DFT results

TS1 for cleavage of the Si–N bond of Si(OH)F2–NHSiH3 (silicon nitride cluster model) by aqueous H3PO4, 3 further explicit waters, etchant at 1 mol/L, associative path; at this point: Si-O forms | ωB97M-V/SMD//B3LYP-D4 | Si-N Wiberg bond order (bond to the leaving group) 0.78 | intrinsic atomic orbital charge on the central Si 1.96 e | intrinsic atomic orbital charge on the leaving N -1.19 e | Si-O Wiberg bond order (forming bond) 0.19
third transition state in the aqueous cleavage of the Si-N bond of Si(OH)3-NH2 (a cluster model of silicon nitride) by OH⁻ with N(CH3)4⁺, 3 further explicit waters, etchant at 1 mol/L, its parts already together, associative path; at this point: H transfer | ωB97M-V/SMD//B3LYP-D4 | Si-N Wiberg bond order (bond to the leaving group) 0.36 | intrinsic atomic orbital charge on the central Si 1.83 e | intrinsic atomic orbital charge on the leaving N -0.76 e
second transition state in the aqueous cleavage of the Si-N bond of Si(OH)2-NH in the ring Si(OH)2NH(SiH2NH)3 (a cluster model of silicon nitride) by acid hydrolysis with H3O⁺, 3 further explicit waters, etchant at 1 mol/L, associative path; at this point: H transfer | ωB97M-V/SMD//B3LYP-D4 | Si-N Wiberg bond order (bond to the leaving group) 0.42 | intrinsic atomic orbital charge on the central Si 1.81 e | intrinsic atomic orbital charge on the leaving N -0.94 e
fourth transition state in the aqueous cleavage of the Si-N bond of Si(SiH3)(NH2)2-NHSiH3 (a cluster model of silicon-rich nitride) by HF, 3 further explicit waters, etchant at 1 mol/L, associative path; at this point: H transfer | ωB97M-V/SMD//B3LYP-D4 | Si-N Wiberg bond order (bond to the leaving group) 0.51 | intrinsic atomic orbital charge on the central Si 1.47 e | intrinsic atomic orbital charge on the leaving N -1.02 e
the third intermediate in the aqueous cleavage of the Si-N bond of Si(NH2)(OH)2-NH2 (a cluster model of silicon nitride) by water, 3 further explicit waters, in pure water, associative path; at this point: adduct | ωB97M-V/SMD//B3LYP-D4 | Si-N Wiberg bond order (bond to the leaving group) 0.39 | intrinsic atomic orbital charge on the central Si 1.81 e | intrinsic atomic orbital charge on the leaving N -0.77 e
fifth intermediate in the aqueous cleavage of the Si-N bond of Si(NH2)3-N(SiH3)2 (a cluster model of silicon nitride) by H3PO4 with H3O⁺, 3 further explicit waters, etchant at 1 mol/L, its parts already together, associative path; at this point: adduct | ωB97M-V/SMD//B3LYP-D4 | Si-N Wiberg bond order (bond to the leaving group) 0.46 | intrinsic atomic orbital charge on the central Si 1.72 e | intrinsic atomic orbital charge on the leaving N -1.09 e
second intermediate for Si-N bond breaking in wet etching of silicon nitride by aqueous OH⁻ (cluster model Si(NHSiH3)3-NH2), 3 further explicit waters, etchant at 1 mol/L, associative path; at this point: adduct | ωB97M-V/SMD//B3LYP-D4 | Si-N Wiberg bond order (bond to the leaving group) 0.34 | intrinsic atomic orbital charge on the central Si 1.71 e | intrinsic atomic orbital charge on the leaving N -0.77 e | Si-O Wiberg bond order (new bond) 0.73
first intermediate in the aqueous cleavage of the Si-N bond of Si(NHSiH3)2(OH)-NHSiH3 (a cluster model of silicon nitride) by HF with H3PO4, 3 further explicit waters, etchant at 1 mol/L, its parts already together, associative path; at this point: adduct | ωB97M-V/SMD//B3LYP-D4 | Si-N Wiberg bond order (bond to the leaving group) 0.73 | intrinsic atomic orbital charge on the central Si 1.75 e | intrinsic atomic orbital charge on the leaving N -1.16 e
first transition state in the aqueous cleavage of the Si-N bond of Si(OPO(OH)2)(OH)2-NHSiH3 (a cluster model of nitride in phosphoric acid) by water, 3 further explicit waters, in pure water, associative path; at this point: Si-O forms | ωB97M-V/SMD//B3LYP-D4 | Si-N Wiberg bond order (bond to the leaving group) 0.51 | intrinsic atomic orbital charge on the central Si 1.88 e | intrinsic atomic orbital charge on the leaving N -0.95 e | Si-O Wiberg bond order (forming bond) 0.22
fifth transition state in the aqueous cleavage of the Si-N bond of Si(NH2)2F-NHSiH3 (a cluster model of silicon nitride) by HF2⁻ with NH4⁺, 3 further explicit waters, etchant at 1 mol/L, its parts already together, associative path; at this point: H transfer | ωB97M-V/SMD//B3LYP-D4 | Si-N Wiberg bond order (bond to the leaving group) 0.45 | intrinsic atomic orbital charge on the central Si 1.88 e | intrinsic atomic orbital charge on the leaving N -0.96 e
first transition state (TS1) in the aqueous reaction of H2O with Si(CH3)(NH2)2-NHSiH3 (SiCN model cluster, Si-N bond cleavage), 3 further explicit waters, in pure water, associative path; at this point: Si-O forms | ωB97M-V/SMD//B3LYP-D4 | Si-N Wiberg bond order (bond to the leaving group) 0.80 | intrinsic atomic orbital charge on the central Si 1.65 e | intrinsic atomic orbital charge on the leaving N -1.18 e | Si-O Wiberg bond order (forming bond) 0.17
third intermediate in the aqueous cleavage of the Si-N bond of Si(NHSiH3)(NH2)2-NHSiH3 (a cluster model of silicon nitride) by acid hydrolysis with H3O⁺, 3 further explicit waters, etchant at 1 mol/L, associative path; at this point: adduct | ωB97M-V/SMD//B3LYP-D4 | Si-N Wiberg bond order (bond to the leaving group) 0.67 | intrinsic atomic orbital charge on the central Si 1.72 e | intrinsic atomic orbital charge on the leaving N -1.13 e | Si-O Wiberg bond order (new bond) 0.56
intermediate 1 for Si-N cleavage of Si(NHSiH3)2(OH)-NHSiH3 (Si3N4 cluster model) by HF in aqueous solution, 3 further explicit waters, etchant at 1 mol/L, associative path; at this point: adduct | ωB97M-V/SMD//B3LYP-D4 | Si-N Wiberg bond order (bond to the leaving group) 0.76 | intrinsic atomic orbital charge on the central Si 1.79 e | intrinsic atomic orbital charge on the leaving N -1.18 e | Si-F Wiberg bond order (new bond) 0.47
TS2 (Si–N hydrolysis assisted by H3PO4, SiCN model cluster Si(NH2)3-NHCH3, aqueous phase), 3 further explicit waters, etchant at 1 mol/L, associative path; at this point: 2 H transfers | ωB97M-V/SMD//B3LYP-D4 | Si-N Wiberg bond order (bond to the leaving group) 0.44 | intrinsic atomic orbital charge on the central Si 1.72 e | intrinsic atomic orbital charge on the leaving N -0.62 e
third transition state in the aqueous cleavage of the Si-N bond of Si(NH2)2(OH)-NHSiH3 (a cluster model of silicon nitride) by F⁻ with NH4⁺, 3 further explicit waters, etchant at 1 mol/L, its parts already together, associative path; at this point: H transfer | ωB97M-V/SMD//B3LYP-D4 | Si-N Wiberg bond order (bond to the leaving group) 0.74 | intrinsic atomic orbital charge on the central Si 1.78 e | intrinsic atomic orbital charge on the leaving N -1.18 e
reaction intermediate for cleavage of the Si–N bond in Si(CH3)(OH)2-NHSiH3 (SiCN cluster model) by H3PO4 in aqueous solution, 3 further explicit waters, etchant at 1 mol/L, associative path; at this point: adduct | ωB97M-V/SMD//B3LYP-D4 | Si-N Wiberg bond order (bond to the leaving group) 0.35 | intrinsic atomic orbital charge on the central Si 1.75 e | intrinsic atomic orbital charge on the leaving N -0.94 e